- Ba2InGa3 (Fmmm): r2SCAN unscreened Drude plasma energy 2.79 eV, minimum unscreened plasma energy over polarizations 1.61 eV, energy of the lowest plasmon mode 10.18 eV, solar absorptance α_s (opaque) 53 %, daylight transmittance of a 10 nm film 47 %, width of the hyperbolic region 0.00 eV
- CdC10N2H8I2 (Cmmm): r2SCAN+rVV10 heat of formation -0.09 eV/atom
- Ag2NiCr2Se6 (C2/m): r2SCAN number of electrons in occupied 4d states per Ag atom 9.8, centroid of the occupied Ag 4d PDOS (E_F = 0) -3.95 eV, number of electrons in occupied 3d states per Ni atom 8.6, centroid of the occupied Ni 3d PDOS (E_F = 0) -2.74 eV, number of electrons in occupied 3d states per Cr atom 4.7, centroid of the occupied Cr 3d PDOS (E_F = 0) -2.30 eV
- C6H4N3NaO3S (P21/c): r2SCAN+rVV10 stiffness matrix element C44 10.9 GPa, stiffness matrix element C55 7.0 GPa, stiffness matrix element C66 4.3 GPa, stiffness matrix element C15 9.3 GPa, stiffness matrix element C25 -1.1 GPa, stiffness matrix element C35 2.4 GPa
- K2NiMnS4 (Fddd): r2SCAN magnetic moment 0.00 μB per atom
- Sc5Sb4Te (I4/m): r2SCAN+rVV10 stiffness matrix element C11 154 GPa, stiffness matrix element C12 38.7 GPa, stiffness matrix element C13 23.9 GPa, stiffness matrix element C33 172 GPa, stiffness matrix element C44 31.1 GPa, stiffness matrix element C66 46.0 GPa
- La2Mg4NiPt (Amm2): r2SCAN partial DOS of La 5d states at E_F per eV and La atom 1.00, partial DOS of La 4f states at E_F per eV and La atom 0.11, partial DOS of Ni 3d states at E_F per eV and Ni atom 0.36, partial DOS of Pt 5d states at E_F per eV and Pt atom 0.13
- Na3Cr2US6 (C2/m): r2SCAN μ_Cr 3.09 Bohr magnetons, μ_U 2.17 Bohr magnetons
- Ca6Au2Ga (Fmmm): r2SCAN partial DOS of Ca 3d states at E_F per eV and Ca atom 0.43, partial DOS of Au 5d states at E_F per eV and Au atom 0.043, partial DOS of Ga 4s states at E_F per eV and Ga atom 0.039, partial DOS of Ga 4p states at E_F per eV and Ga atom 0.49
- NaGaCl4 (P212121): HSE06 computed minimum direct energy gap 5.89 eV, computed E_g^SOC 5.87 eV
- Nd6Si4S17 (P-1): r2SCAN shortest Si–S distance 2.09 Å, shortest Nd–S distance 2.77 Å
- SrCa2Te3 (P-3m1): r2SCAN+rVV10 K_0 40 GPa